Simulation summary

Formula; Symmetry; System; Method; Result
(111) antifluorite Li2O surface; -; 16.0 Å thick layer; PBEsol; electron affinity 0.99 eV
CuSnO2; No. 99; -; rev-vdW-DF2; formation energy -0.96 eV/atom